Calculated properties

HCHO(ad) → CH$_{2}$(ad) + O(ad) on EtCp/Ru(0001) (EtCp precoverage 1.9 × 10¹⁴ cm⁻²), surface cell area 1.59 nm² / RPBE//rev-vdW-DF2 (remark: not checked against measurements) / reaction energy (each species adsorbed separately): -0.70 eV
monolayer GaS on a polar monolayer of CuGaP2Se6, √3×√3 on 1×1 cells, rotated by 30°, the polar layer strained to fit, the polar layer's dipole away from GaS, which lies on its side without the Cu / optB86b-vdW (remark: not checked against measurements; the polarity is only the starting one, as the polar layer doesn't keep both; sensitive to the choice of valence shells) / interlayer binding energy: 20.43 meV/Å² / interlayer spacing between the facing atomic planes: 3.170 Å
monoclinic zirconium oxide in P2$_{1}$/c, Hg atom occupying a Zr lattice site (Hg$_{Zr}$), charge -1, spin 1/2, about C1 symmetry, nucleus: Zr with 7 O at 2.06 to 2.29 Å, 2.11 Å from the atom with the most spin / r2SCAN on HSE06 geometries (remark: this charge is never the stable one; the isotropic part lacks core polarization; in a test radical the isotropic part was over 25% off the all-electron value) / axial ⁹¹Zr hyperfine coupling b (A∥ = a + 2b): -1.34 MHz
half-SH, half-H terminated Ge(100)-(2×1) surface (one of each per dimer, every SH on the same side of the row), etch step (*Ge)2(*GeH)Ge(SH) + HF(g) + H2O(g) → (*Ge)2GeF(SH) + *GeH2 + H2O(g) (HF breaking the Ge-Ge dimer bond, with H2O as the proton's relay), site Ge coordinated initially by S (2.26 Å) plus Ge (2.45, 2.46, 2.50 Å), 1.28 nm² surface cell / transition-state theory on RPBE//r2SCAN+rVV10 (remark: r2SCAN+rVV10 missed its lab check on barriers) / log10 of the rate constant of crossing the barrier in s⁻¹ (from the adsorbed state, 25 °C): -16.6 / log10 of the rate constant of crossing the barrier in s⁻¹ (from the adsorbed state, 250 °C): -4.6
clean NiAl(110) surface, recoil ejection of Ni from the surface, one trajectory following a 6.227 eV push of Ni directly away from the surface along its normal, 4 Ni-Ni and 6 Ni-Al bonds holding it, 0.17 Å beneath the uppermost atom, 0.92 nm² cell at 0 K / r2SCAN molecular dynamics / force pulling the Ni back (at 129.4 fs): 0.68 eV/Å / force pulling the Ni back (at 180.05 fs): 0.35 eV/Å
amorphous In-Ga-Zn-O (In:Ga:Zn = 2:1:3), In atom (bonded to 5 O at 2.11 to 2.32 Å), pristine structure from quench run 6 / LAK on r2SCAN geometries (remark: such values missed their lab check, which had only other elements; a learned potential made the glass) / quadrupole coupling C_Q of ¹¹⁵In: 195 MHz
V_O defect in the interface region of a-ZrO$_{2}$ on a-Al$_{2}$O$_{3}$, 0.9 Å into the amorphous Al2O3 from interface 1, total charge +2, reaction: H in the O vacancy + H on a nearby anion → the vacancy + H2 / r2SCAN + harmonic transition-state theory (remark: one path at one site in one model; the products have a lower arrangement; only H's modes are counted; no tunnelling; not checked against measurements) / kinetic isotope effect on the reverse rate, hydrogen over deuterium (at 125 °C): 2.3 / kinetic isotope effect on the reverse rate, hydrogen over deuterium (at 400 °C): 2.1
reaction Ti(N(CH3)2)4* → Ti(N(CH3)2)3* + N(CH3)2* on Si-terminated C54-TiSi2(111) precovered with 8.8 Si per nm², surface cell area 1.82 nm² / r2SCAN+rVV10//rev-vdW-DF2 (remark: the same calculation in rev-vdW-DF2 missed its lab check on clean surfaces' barriers; the barrier may be far too high, as the path may not begin at the reactant's lowest pose; the search may have missed a lower arrangement of the layer) / activation barrier from the adsorbed reactant: 0.67 eV / energy of the transition state relative to the gas-phase reactant: -1.22 eV
reaction Cu(hfac)2(g) + 2 Al(CH3CH(CH2)CH3)3(g) → CuAl2(s) + 4/7 Hhfac(g) + 6/7 CF2CCHCCF(g) + 6 CH3C(CH2)CH3(g) + 20/7 CO(g) + 6 HF(g), Hhfac: hexafluoroacetylacetone (enol), hfac: hexafluoroacetylacetonate / r2SCAN+rVV10//rev-vdW-DF2 (remark: this method missed its lab check, putting depositions too far uphill) / electronic reaction energy: 8.96 eV / reaction free energy with each gas at 1 bar (200 °C): -2.17 eV / reaction free energy with each gas at 1 bar (300 °C): -4.30 eV / reaction free energy with each gas at 1 bar (400 °C): -6.42 eV
reaction Rh(Me-amd)(CO)2* → Rh(CO)2* + Me-amd* on Rh(111) precovered with 10.2 Si per nm², 1.57 nm² cell, Me-amd: N,N'-dimethylacetamidinate / r2SCAN+rVV10//rev-vdW-DF2 (remark: the same calculation in rev-vdW-DF2 missed its lab check on clean surfaces' barriers; the surface itself rearranges; the slab's lower magnetic state isn't used) / activation barrier from the adsorbed reactant: 0.15 eV / energy of the transition state relative to the gas-phase reactant: -4.02 eV
In-Ga-O in the amorphous phase (In:Ga at. ratio 2:1), In atom (bonded to 5 O; to 6 O without the defect; 2.40 Å from the defect) at an O vacancy holding one H (charge +1; as H on metal; the missing O was bonded to 2 In and 1 Ga; nearest metals Ga at 1.9 Å, In at 2.1 Å, In at 2.4 Å, Ga at 3.0 Å and In at 3.1 Å) / HSE06 on r2SCAN geometries (remark: such values missed their lab check, which had only other elements; a learned potential made the glass) / quadrupole coupling C_Q of ¹¹⁵In: -224 MHz
In-Ga-O in the amorphous phase (In:Ga at. ratio 1:2), O atom (bonded to 2 In and 1 Ga; 3.42 Å from the defect) at interstitial H (charge +1; as a hydroxyl; nearest metals Ga at 2.3 Å, In at 2.4 Å, In at 2.6 Å, Ga at 2.7 Å and In at 2.9 Å) / r2SCAN (remark: such values missed their lab check; a learned potential made the glass) / quadrupole coupling C_Q of ¹⁷O: 4.69 MHz / field-gradient asymmetry η: 0.48
HfZrO$_{4}$ (hafnium zirconate) in Pc, Sc-W pair (Sc$_{Hf}$–W$_{Hf}$), ferroelectric orthorhombic phase with alternating (001) planes of Hf and Zr, q = 0, S = 1/2, near-C1 symmetry / DD-PBE0 on HSE06 geometries / net spin on all the Hf atoms: 0.01 electrons / net spin on all the O atoms: 0.21 electrons / net spin on all the Sc atoms: 0.00 electrons / net spin on all the W atoms: 0.74 electrons / net spin on all the Zr atoms: 0.04 electrons
clean (001) surface of InAs in the β2(2×4) structure, reaction Ga(CH3)3(g) → Ga(CH3)2* + CH3* (dissociative adsorption) at the two atoms of one dimer (bare As and bare As), upper dimer, 2.96 nm² supercell / transition-state theory on RPBE//r2SCAN+rVV10 (remark: r2SCAN+rVV10 missed its lab check on barriers) / log10 of the rate of crossing the barrier in s⁻¹ (from the gas at 1 Torr, per free site, 400 °C): -10.3 / log10 of the rate of crossing the barrier in s⁻¹ (from the gas at 1 Torr, per free site, 550 °C): -8.2 / log10 of the rate of crossing the barrier in s⁻¹ (from the gas at 1 Torr, per free site, 700 °C): -6.8
gallium aluminum arsenide Ga$_{7}$AlAs$_{8}$ in F-43m, Rh atom occupying an Al lattice site (Rh$_{Al}$), atomically ordered alloy / DD-RSH-CAM (remark: a lower state may be missing; a charge may not be stable) / zero phonon line (electron capture at charge +1): 1.16 eV
the reaction CCHCH2CHCCH2CH2CO* → CCHCH2CHCCHCH2CO* + H* on Pt(111) / rev-vdW-DF2 (remark: this method missed its lab check) / activation barrier from the adsorbed reactant: 1.01 eV
BaF$_{2}$ surface with (111) orientation, reaction Ba(OCH3)* + F* → Ba vacancy + BaF(OCH3)(g) at a top Ba atom (originally bonded to 7 F), 1.48 nm² surface cell / rev-vdW-DF2//r2SCAN+rVV10 (remark: not checked against measurements) / desorption energy of the etch product: 5.37 eV
Pt_6 on θ-TaN(0001) terminated by 1 ML NH at the next N sites, most stable horizontal arrangement / PBEsol (remark: a lower flat form between the capping groups may have been missed; an idealized termination) / shortest Pt-Pt distance within the cluster: 2.44 Å / shortest distance to a surface H atom: 2.10 Å / net Bader charge on the cluster: -0.72 e / net Hirshfeld spin moment on the cluster: 0.0 μB / adhesion energy against the free cluster frozen in this shape (positive if bound): 2.11 eV
gas-phase ligand-exchange reaction TaH$_{2}$I$_{3}$ + SiH$_{4}$ → TaH$_{3}$I$_{2}$ + SiH$_{3}$I / ωB97X-D3(BJ) / reaction entropy at 298 K and 1 bar: 36.4 J/(mol K) / zero-point contribution to the reaction enthalpy: -2.6 kJ/mol
Ga-Zn-O in the amorphous phase (Ga:Zn at. ratio 5:1), Ga atom (bonded to 4 O; 3.36 Å from the defect) at interstitial H (charge +1; as a hydroxyl; nearest metals Ga at 2.4 Å, Ga at 2.4 Å, Ga at 2.5 Å, Ga at 2.9 Å and Zn at 3.1 Å) / HSE06 on r2SCAN geometries (remark: such values missed their lab check; a learned potential made the glass) / quadrupole coupling C_Q of ⁷¹Ga: 27.4 MHz
amorphous Ga-Zn oxide (Ga:Zn = 2:1), Ga atom (bonded to 4 O and 1 H; to 4 O without the defect; 1.51 Å from the defect) at an O vacancy holding one H (charge -1; as H on metal; the missing O was bonded to 3 Ga; nearest metals Ga at 1.5 Å, Ga at 2.0 Å, Zn at 2.7 Å, Ga at 2.8 Å and Zn at 3.4 Å) / HSE06 on r2SCAN geometries (remark: such values missed their lab check; a learned potential made the glass; metals trap two of the electrons) / quadrupole coupling C_Q of ⁷¹Ga: 7.6 MHz
reaction in water of the H$_{2}$PO$_{4}$⁻ anion with the silicon nitride model compound Si(NH$_{2}$)F$_{2}$-N(SiH$_{3}$)$_{2}$ to break the Si–N bond, plus 3 explicit H2O, etchant conc. 1 M, proceeding associatively / ωB97M-V/C-PCM//B3LYP-D4 (remark: this method missed its lab check; no saddle was found, so a constrained structure stands in for it) / Gibbs energy of the first transition state relative to the separated reactants (Si-O forms, 25 °C): 30.8 kJ/mol
layered hexagonal GaN co-doped with 4.17 cat% Sr and 4.17 cat% Sn, held flat, fully relaxed Ga$_{44}$Sr$_{2}$Sn$_{2}$N$_{48}$ supercell, one special quasi-random structure / r2SCAN (remark: not checked against measurements) / lattice constant a: 3.355 Å / lattice constant c: 4.789 Å
Ir(C$_{2}$H$_{4}$) on the Al/Ir-terminated (110) surface of IrAl at an initial AlCl coverage of 5.9 nm⁻², surface cell area 1.02 nm² / optB88-vdW//rev-vdW-DF2 (remark: the same calculation in rev-vdW-DF2 missed its lab check on clean surfaces) / formation energy (against Ir(s), CH4(g) and H2(g)): 0.42 eV / change in adsorption energy from the clean surface (positive if weaker): -1.78 eV
aqueous conversion of [Co(NO3)3(H2O)3]⁻ (octahedral, quartet, ligand bound by 3 O) to [Co(NO3)3(H2O)2]⁻ (capped trigonal prismatic, quartet, ligand bound by 5 O), balanced by liquid water; ligand, in any protonation state: nitrate / ωB97M-V/SMD//B3LYP-D4 with no outer waters (remark: not checked against measurements) / standard Gibbs energy change at 25 °C: -1.8 kJ/mol
amorphous In-Ga-Zn-O (In:Ga:Zn = 3:1:1), O atom (bonded to 3 In and 1 Ga; 3.99 Å from the defect) at interstitial H (charge +1; as a hydroxyl; nearest metals In at 2.5 Å, Ga at 2.6 Å, Zn at 2.6 Å, In at 2.6 Å and In at 2.7 Å) / LAK on r2SCAN geometries (remark: such values missed their lab check; a learned potential made the glass) / quadrupole coupling C_Q of ¹⁷O: 1.34 MHz
amorphous In-Ga-Zn-O (In:Ga:Zn = 3:1:2), In atom (bonded to 6 O; 2.48 Å from the defect) at interstitial H (charge -1; as a hydroxyl; nearest metals In at 2.5 Å, In at 2.6 Å, Zn at 2.6 Å, Zn at 2.7 Å and Zn at 2.7 Å) / r2SCAN (remark: not checked against measurements; a learned potential made the glass; metals trap two of the electrons, and in HSE06 such forms are almost never as stable as charge +1; includes a lasting rearrangement of the glass; without the cell's charged background, about 0.2 eV higher per unit of positive charge; with the core hole its sign may differ) / initial-state In 1s binding-energy shift (relative to its element's mean in the defect-free film): -0.01 eV / initial-state In 1s binding-energy shift (relative to the same atom without the defect): 0.42 eV
amorphous In-Ga-Zn oxide (In:Ga:Zn = 5:1:6), O atom (bonded to 4 In at 2.08 to 2.32 Å), defect-free, quenched sample 6 / LAK on r2SCAN geometries (remark: such values missed their lab check; a learned potential made the glass) / quadrupole coupling C_Q of ¹⁷O: 1.82 MHz
gaseous BiPh2, name: diphenylbismuth / G0W0@ωB97X-D3(BJ)//ωB97X-D3(BJ) (remark: not checked against measurements) / binding energy of occupied level 1 (counted from the highest, with levels of like energy grouped): 7.1 eV / binding energy of occupied level 2 (counted from the highest, with levels of like energy grouped): 8.9 eV / binding energy of occupied level 3 (counted from the highest, with levels of like energy grouped): 9.1 eV / binding energy of occupied level 4 (counted from the highest, with levels of like energy grouped): 9.3 eV / binding energy of occupied level 5 (counted from the highest, with levels of like energy grouped): 9.5 eV / binding energy of occupied level 6 (counted from the highest, with levels of like energy grouped): 10.0 eV
decomposition of WOF$_{4}$* to WF$_{4}$* + O* over silicon-terminated tetragonal WSi$_{2}$(112) with preadsorbed iodine (5.6 atoms/nm²), surface cell area 1.24 nm² / rev-vdW-DF2 (remark: the layer has a lower arrangement that the search missed; the surface itself rearranges; the layer rearranges into a higher form than its reference, and a lower one may exist; may include a further rebuilding of the surface; DFT didn't follow the whole path) / W-O distance in the transition state (breaking bond): 3.33 Å / magnitude of the transition state's imaginary frequency (rigid slab): 81 cm-1 / net Bader charge on the adsorbate in the transition state: -1.67 e / zero-point correction to the forward barrier: -0.02 eV
gaseous TeCl(NHtBu), name: (tert-butylamido)chlorotellurium / binary-encounter-Bethe (BEB) theory on Hartree-Fock orbitals with an ωB97M-V threshold (remark: this method missed its lab check) / peak total electron-impact ionization cross section: 20.4 Å²
3C-gallium(III) phosphide, Pd atom occupying a Ga lattice site (Pd$_{Ga}$), lowest-energy configuration for each charge state / DD-r2SCAN (remark: not checked against measurements) / lowest principal value of the elastic dipole (positive if it expands the crystal) (charge -2, Fermi level at the valence band top): -5.0 eV / middle principal value of the elastic dipole (positive if it expands the crystal) (charge -2, Fermi level at the valence band top): 2.2 eV / highest principal value of the elastic dipole (positive if it expands the crystal) (charge -2, Fermi level at the valence band top): 2.2 eV